First-principles data

Task: estimate the optB88-vdW//rev-vdW-DF2 result for H2O_ads + Br_ads → HBr_ads + OH_ads on Mo2N(001) (β phase, Mo/N-terminated) (remark: the same calculation in rev-vdW-DF2 missed its lab check; only an estimate, as no saddle converged; the top lies below the separated reactants or products).
Answer: activation energy relative to the separately adsorbed reactants 1.36 eV

Q: What does r2SCAN+rVV10 give for one W atom on free-standing pristine monolayer 1H-WSe2, at 2% biaxial tension (at the transition state for passing through) (remark: the top is a crossing of two electronic states)?
A: The out-of-plane distance from the center plane of the sheet is 2.87 Å, the Bader charge of W is 0.62 e, the Hirshfeld moment on W is 2.98 Bohr magnetons, the total spin moment M_tot is 4 Bohr magnetons, the shortest tungsten–selenium distance is 2.40 Å and the minimum W-W interatomic separation is 2.86 Å.

Q: What does r2SCAN+rVV10 give for the reaction AsCl3(g) → AsCl2* + Cl* (dissociative adsorption) at two bonded surface atoms (bare Si and bare Si) on otherwise hydrogen-terminated Si(110) surface (1.25 nm² cell)?
A: The ZPE correction to the adsorption energy of the unreacted adsorbed state is 0.01 eV and the ZPE correction to the reaction energy, separated reactants → product is 0.05 eV.

Task: estimate the scalar-relativistic r2SCAN result for a free pair of neutral molybdenum and lanthanum atoms (lowest electronic state found, the interaction energy over the bare nuclei's repulsion) (remark: not checked against measurements).
Answer: ratio of the interatomic potential to the unscreened nuclear Coulomb repulsion at 0.35 Å 0.0898, ratio of the interatomic potential to the unscreened nuclear Coulomb repulsion at 0.4 Å 0.0707, ratio of the interatomic potential to the unscreened nuclear Coulomb repulsion at 0.45 Å 0.0572, ratio of the interatomic potential to the unscreened nuclear Coulomb repulsion at 0.5 Å 0.0470, ratio of the interatomic potential to the unscreened nuclear Coulomb repulsion at 0.6 Å 0.0320 and ratio of the interatomic potential to the unscreened nuclear Coulomb repulsion at 0.7 Å 0.0215

Q: What does r2SCAN meta-GGA give for an O vacancy with added 2 H near the interface of amorphous Al2O3 on amorphous SiO2 (2.1 Å into the amorphous Al2O3 from interface 1) (remark: one site in one model; an unsure charge correction; a lower structure may be missing; the passivant doesn't stay bonded at the defect; not checked against measurements)?
A: The EB (bound if positive) relative to 2 separate interstitial H atoms at 2.1 Å in a-Al2O3, for EF = E_VBM(a-Al2O3) is -0.64 eV.

Q: What does LAK on r2SCAN geometries give for an O atom (bonded to 1 In and 2 Ga at 1.83 to 2.21 Å) in In-Ga-Zn oxide (amorphous, 1:1:2 metal atomic ratio) (defect-free, quenched sample 1) (remark: such values missed their lab check; a learned potential made the glass)?
A: The oxygen-17 quadrupolar coupling C_Q is 5.32 MHz.

Q: What does optB88-vdW//rev-vdW-DF2 give for the reaction Ta(N(CH3)2)5* → Ta(CH3NCH2)(N(CH3)2)4* + H* on Al-terminated Al3Ta(110) (remark: the same calculation in rev-vdW-DF2 missed its lab check; the barrier may be too low, as DFT didn't follow the whole path)?
A: The ETS − EIS, with the adsorbed reactant as initial state is 1.11 eV and the transition-state energy referenced to the vapour-phase reactant is 0.05 eV.

Q: What does rev-vdW-DF2 give for CH adsorbed on Ni-terminated δ-Ni2Si(100) (axes b < a < c)?
A: The closest C(ads)–Si(surf) contact is 1.89 Å, the closest C(ads)–Ni(surf) contact is 1.95 Å and the internal C-H bond length of the adsorbate is 1.10 Å.

Q: What does rev-vdW-DF2 give for the bond scission of adsorbed CH3C that gives CH2C* and H* on tungsten (110) (remark: not checked against measurements)?
A: The reaction energy with each species adsorbed separately is -0.08 eV.

Task: estimate the scalar-relativistic r2SCAN result for a free pair of neutral magnesium and indium atoms (lowest electronic state found, relative to the separate atoms) (remark: not checked against measurements).
Answer: interatomic potential energy U(r) at r = 0.5 Å 1126.1 eV, interatomic potential energy U(r) at r = 0.6 Å 644.9 eV, interatomic potential energy U(r) at r = 0.7 Å 396.9 eV, interatomic potential energy U(r) at r = 0.8 Å 256.7 eV, interatomic potential energy U(r) at r = 0.9 Å 164.0 eV and interatomic potential energy U(r) at r = 1 Å 103.4 eV

Q: What does ωB97M-V//PBE0-D3(BJ) give for the gas-phase reaction SnMe3(NEt2) → SnMe3 + NEt2 (remark: not checked against measurements)?
A: The BDE at 298 K is 263.3 kJ mol⁻¹, the G(products) − G(reactants) at 298 K and 1 bar is 208 kJ mol⁻¹, the G(products) − G(reactants) at 500 K and 1 bar is 169 kJ mol⁻¹ and the G(products) − G(reactants) at 700 K and 1 bar is 131 kJ mol⁻¹.

Task: estimate the RPBE//rev-vdW-DF2 result for iPr-dad adsorbed on Co/Si-terminated CoSi(100) precovered with 15.4 Si per nm² (1.56 nm² cell, iPr-dad: 1,4-diisopropyl-1,4-diazabutadiene) (remark: the same calculation in rev-vdW-DF2 missed its lab check on clean surfaces; the surface itself rearranges; an adsorbed state may be short-lived; the layer is metastable).
Answer: E_ads (negative if bound) -0.56 eV and ΔΔE_ads vs. clean surface (positive = weaker binding) -0.04 eV

Q: What does HSE06 on r2SCAN geometries give for an In atom (with a share of the trapped electrons; neighbours O at 2.12, 2.15, 2.26 and 2.29 Å; nearest metal Zn at 2.99 Å; 2.86 Å from the defect) at interstitial H (charge -1; as a hydroxyl; nearest metals Zn at 2.6 Å, Zn at 2.7 Å, In at 2.7 Å, In at 2.9 Å and Zn at 3.4 Å) in a-InGaZnO4 (remark: such values missed their lab check, which had only other elements; a learned potential made the glass; it may ionize in a larger cell; metals trap two of the electrons, and in HSE06 such forms are almost never as stable as charge +1)?
A: The quadrupole coupling constant C_Q of ¹¹⁵In is 209 MHz and the asymmetry parameter of the nuclear quadrupole interaction is 0.56.

Task: estimate the ωB97M-V/SMD//B3LYP-D4 result for the aqueous oxidation of the Si-H bond of Si(GeH3)3-H (a cluster model of SiGe) by peracetic acid (3 further explicit waters, etchant at 1 mol/L, one-step oxidation) (remark: this method missed its lab check; the change with temperature is unreliable; B3LYP-D4 and ωB97M-V disagree, so the saddle may be misplaced; probably too high, as this functional overestimates saddles with a long O-O bond).
Answer: Gibbs energy of activation at 80 °C taken as the largest increase from the reactants or any preceding minimum 151.0 kJ mol⁻¹ and decadic logarithm of the Eyring–Polanyi rate per bond in s⁻¹ at 80 °C with etchant at 1 mol dm⁻³ -9.5

Task: estimate the DLPNO-CCSD(T)/CBS//B3LYP-D4 plus ωB97M-V/SMD solvation result for the cleavage of the Ga–As bond by aqueous OH⁻ in the Ga(OH)2(H2O)-AsH2 cluster model of GaAs (no further explicit waters, etchant at 1 mol/L, hydrolysis) (remark: this method missed its lab check; the metal has fewer neighbors than in many solids, so may react far more easily than its film; the metal may hold too few waters; with so few waters the separated reactants lie too high, so the etchant seems too reactive; ωB97M-V's barriers on metals are below measured ones).
Answer: Gibbs energy of activation at 25 °C taken as the largest increase from the reactants or any preceding minimum 92.9 kJ mol⁻¹ and decadic logarithm of the Eyring–Polanyi rate per bond in s⁻¹ at 25 °C with etchant at 1 mol dm⁻³ -3.5

Task: estimate the HSE06 hybrid DFT result for Hg_Ga in wurtzite gallium nitride (P63mc) (with the pure elements as reservoirs) (remark: not checked against measurements).
Answer: formation energy (EF = Eg/2) 4.93 eV, stable charge state q at midgap EF -1 e, formation energy (charge +1, Fermi level at VBM) 5.65 eV, formation energy (charge 0, Fermi level at VBM) 5.84 eV and formation energy (charge -1, Fermi level at VBM) 6.53 eV

Q: What does optB88-vdW//r2SCAN+rVV10 give for the reaction EtI → I* + C2H5* (EtI = iodoethane) on a-HfO2 (6.7 OH/nm²) (1.19 nm² cell) (remark: not checked against measurements; one patch of a glass that a learned potential made)?
A: The reaction energy to the adsorbed products, relative to the separated reactants is -1.27 eV.

Q: What does RPBE//rev-vdW-DF2 give for the reaction Ru(C2H5)Cp(CO)2* → Ru(C2H5)Cp(CO)* + CO* on Ru(10-11) (remark: this method puts whole depositions too far uphill; a bond is so stretched that an adsorbate may be little more than its pieces)?
A: The reaction energy with each species adsorbed separately is -1.44 eV.

Task: estimate the r2SCAN+rVV10 result for Hf(NMe2)4 adsorbed on hydroxylated hexagonal La2O3(0001), with 10.0 OH per nm² (coverage 0.83 per nm², intact) (remark: not checked against measurements; one of several forms of this termination; the surface is metastable, as it has a lower form).
Answer: adsorption energy E_ads (negative = exothermic) -2.16 eV

Q: What does r2SCAN meta-GGA give for molybdenum (Im-3m) (in tension along [110], other stresses relaxed) (remark: past the first instability in r2SCAN)?
A: The transverse strain along [001] at 22.5% tensile strain is -3.0 %, the transverse strain along [001] at 25% tensile strain is -3.2 %, the transverse strain along [001] at 27.5% tensile strain is -3.4 %, the transverse strain along [001] at 30% tensile strain is -3.8 %, the transverse strain along [001] at 32.5% tensile strain is -4.1 % and the transverse strain along [001] at 35% tensile strain is -4.4 %.

Task: estimate the HISS + one-dimensional multiphonon theory with HSE06 coupling result for the F_i–H_i complex in quartz (silica) (P3221) (net spin 1 μB at charge +1 and 0 μB at charge 0, in a metastable form at charge +1) (remark: from an extrapolated curve; near or past the s-wave limit, so it only shows fast capture; such values missed their lab check badly, and real capture can be far faster).
Answer: σp (direct multiphonon, 300 K, q = 0) 3e-18 cm²

Q: What does PBEsol ΔSCF on HSE06 geometries give for a Si atom (bonded to 1 O at 1.65 Å and 3 Si at 2.34 to 2.38 Å; 5.0 Å from the defect's centre; 2.3 Å into the Si from the interface) at interstitial H (charge 0; spin moment 1 μB; 0.4 Å into the Si from the interface) in a stack of Si4O5N2 film on the Si(001) substrate (remark: atoms' shifts narrowly missed their lab check; one small model of the interface; the mean of any spin-split line; the frozen core made Si's shifts 12% too large in test molecules)?
A: The Si 2p core-level shift relative to the same atom in the defect-free structure is -0.02 eV.

Task: estimate the LAK on r2SCAN geometries result for an O atom (bonded to 2 In and 2 Zn at 1.96 to 2.16 Å) in amorphous In-Ga-Zn oxide (In:Ga:Zn = 5:1:3) (defect-free, quenched sample 2) (remark: such values missed their lab check; a learned potential made the glass).
Answer: oxygen-17 quadrupolar coupling C_Q 2.31 MHz

Q: What does RPBE give for one Ag adatom at the A step of Co(0001), the step with a square microfacet (remark: the same calculation in r2SCAN+rVV10 missed its lab check on metal adatoms)?
A: The adatom adsorption energy at the lower step edge, referenced to the isolated atom (negative if bound) is -2.276 eV.